Simulation summary

With MACE-MPA-0 (machine-learned potential), we obtain for Ti₃SiO₈ (Immm) (remark: doubtful: the cell and its end members may not have kept one structure) a mixing energy relative to TiO₂ and SiO₂ in the P42/mnm structure of 33.87 meV/atom.